Simulation summary

When MnSn₂Te₄ in R-3m (using the Ge₂MnTe₄ cell parameters) is calculated with PBEsol+DMFT, the largest long-lived d-shell local moment in the paramagnetic state is 3.793 Bohr magnetons and the largest unscreened (instantaneous) d-shell local moment is 3.907 Bohr magnetons.
When Co₂InNi in P4/mmm is calculated with PBEsol+DMFT, the largest long-lived d-shell local moment in the paramagnetic state is 1.256 Bohr magnetons, the largest unscreened (instantaneous) d-shell local moment is 1.720 Bohr magnetons and the ratio of the quasiparticle effective mass to the band mass is 4.171.
We ran PBEsol+DMFT on C₅TaTi₃W in R3m and found that its largest long-lived d-shell local moment in the paramagnetic state is 0.059 Bohr magnetons, its largest unscreened (instantaneous) d-shell local moment is 1.505 Bohr magnetons and its ratio of the quasiparticle effective mass to the band mass is 1.035.
When C₂FeP₂Ru₃Sc₂ in Cm (-1.6% biaxial strain parallel to (100)) is calculated with PBEsol+DMFT, the largest long-lived d-shell local moment in the paramagnetic state is 0.179 Bohr magnetons, the largest unscreened (instantaneous) d-shell local moment is 1.706 Bohr magnetons and the ratio of the quasiparticle effective mass to the band mass is 1.150.
When BiNNiO in P4/nmm (at 12 GPa) is calculated with PBEsol+DMFT, the largest long-lived d-shell local moment in the paramagnetic state is 0.059 Bohr magnetons, the largest unscreened (instantaneous) d-shell local moment is 1.077 Bohr magnetons and the ratio of the quasiparticle effective mass to the band mass is 1.177.
We ran PBEsol+DMFT on Rb2NiPbO4 in P2/m and found that its largest long-lived d-shell local moment in the paramagnetic state is 1.895 Bohr magnetons and its largest unscreened (instantaneous) d-shell local moment is 1.928 Bohr magnetons.
When NbWPt6 in P4/mmm is calculated with PBEsol+DMFT, the largest long-lived d-shell local moment in the paramagnetic state is 0.364 Bohr magnetons, the largest unscreened (instantaneous) d-shell local moment is 1.743 Bohr magnetons and the ratio of the quasiparticle effective mass to the band mass is 1.078.
We ran PBEsol+DMFT on Co₄MoTi₃ in R-3m and found that its largest long-lived d-shell local moment in the paramagnetic state is 0.625 Bohr magnetons, its largest unscreened (instantaneous) d-shell local moment is 1.810 Bohr magnetons and its ratio of the quasiparticle effective mass to the band mass is 1.762.
When WVS4 in Cm (on the lattice of WMoS4) is calculated with PBEsol+DMFT, the largest long-lived d-shell local moment in the paramagnetic state is 0.292 Bohr magnetons, the largest unscreened (instantaneous) d-shell local moment is 1.799 Bohr magnetons and the ratio of the quasiparticle effective mass to the band mass is 1.220.
We ran PBEsol+DMFT on Al₂Ir₂MnPdTi₂ in P-4m2 and found that its largest long-lived d-shell local moment in the paramagnetic state is 0.189 Bohr magnetons, its largest unscreened (instantaneous) d-shell local moment is 1.851 Bohr magnetons and its ratio of the quasiparticle effective mass to the band mass is 1.139.
We ran PBEsol+DMFT on AgCu₃Pb₂S₄Se₂ in P1 and found that its largest long-lived d-shell local moment in the paramagnetic state is 0.030 Bohr magnetons, its largest unscreened (instantaneous) d-shell local moment is 0.438 Bohr magnetons and its ratio of the quasiparticle effective mass to the band mass is 1.011.
When Mn₃Si in P6₃/mmc is calculated with PBEsol+DMFT (remark: not the ground state), the largest long-lived d-shell local moment in the paramagnetic state is 1.157 Bohr magnetons, the largest unscreened (instantaneous) d-shell local moment is 2.249 Bohr magnetons and the ratio of the quasiparticle effective mass to the band mass is 2.607.